orthorhombic Cs3Fe2O4 (space group Immm); r2SCAN+rVV10; theoretical minimum direct band gap: 1.05 eV